Calculated properties

formula; space group; system; experimental value; functional; remark; top optical phonon [cm-1]
KNa2PO3S; Cm; -1% biaxial strain in the (001) plane; -; r2SCAN; without LO-TO splitting; 1056
Zr4GeC2P; P-6m2; -; -; PET-OMAD-S (machine-learned potential); without LO-TO splitting; 546
Hg5S2Se3; R3m; -; -; PBEsol; without LO-TO splitting; 267
Sc2SSe2; Immm; -; -; PBEsol; without LO-TO splitting; 294
GeSi6C; P3m1; -; -; GFN1-xTB (tight binding); without LO-TO splitting; 496
Cu3C; P6322; -; -; HSE06; without LO-TO splitting; 663
ZrCuSn; P63mc; -; -; HSE06; without LO-TO splitting; 214
Sn3GeSe4; Pm; -; -; rVV10; without LO-TO splitting; 191
K2AlH5; P4/mmm; -; -; HSE06; without LO-TO splitting; 1516
Ba2LuAuO6; Fm-3m; -; -; PBEsol; without LO-TO splitting; 708
MoO3-II; P21/m; -; MoO3 (Pnma): highest zone-centre phonon = 996 cm⁻¹ (298 K, b_u Mo-O1 stretch, infrared spectroscopy); optB88-vdW; without LO-TO splitting; 1012
YZrCu2In2; P-6m2; -; -; PET-MAD-S 1.6 (machine-learned potential); without LO-TO splitting; 202
HfZrPtS6; P3m1; -; -; HSE06+D3(BJ); without LO-TO splitting; 377
Rb2HgSnTe4; I-42m; -; -; LDA; without LO-TO splitting; 187
Ag2HgSiO4; Pmn21; -; -; PBEsol; without LO-TO splitting; 851
PtPdSe4; C2/m; -1.5% biaxial strain in the (100) plane; -; rVV10; without LO-TO splitting; 217
NiAs-type SnCu; -; -; -; HSE06; without LO-TO splitting; 226
RbKAgRhH6; P3m1; -; -; r2SCAN; without LO-TO splitting; 1835
ε1-Cu3Ge; Pmmn; +0.75% biaxial strain in the (001) plane; -; r2SCAN; without LO-TO splitting; 234
1T-TaTe2; P-3m1; -; -; r2SCAN+D3(BJ); without LO-TO splitting; 220
NiAlGe; F-43m; at 8 GPa; -; PBEsol; without LO-TO splitting; 324
CdHg3Te4; I-42m; +2.25% shear strain between [001] and [110]; -; Stillinger-Weber (force field); without LO-TO splitting; 187
HfPtSi; Pnma; -; -; PBEsol; without LO-TO splitting; 400
ScNiCu; Imma; -; -; PBEsol; without LO-TO splitting; 330
Ba2BiSbO6; R-3; -; -; r2SCAN; without LO-TO splitting; 685
AuCdAlS3; Cm; -; -; SevenNet-0 (machine-learned potential); without LO-TO splitting; 424
LaCuSb; P63/mmc; -; -; PBEsol; without LO-TO splitting; 223
FeCo3Cu2; P2/m; -; -; PET-OMat-S (machine-learned potential); without LO-TO splitting; 269
V5Pd; Cmmm; -0.75% uniaxial strain along [001]; -; r2SCAN; without LO-TO splitting; 294
K2Na2MgZn3P4; Fmm2; +3% uniaxial strain along [100]; -; r2SCAN; without LO-TO splitting; 340
Cu2ZnSiS2Te2; C2; -; -; HSE06; without LO-TO splitting; 480
D022 TaPd3; -; -1.5% biaxial strain in the (001) plane; -; EAM (force field); "doubtful: it relaxed to a cell whose proportions differ from the given one's by over 8%; without LO-TO splitting"; 202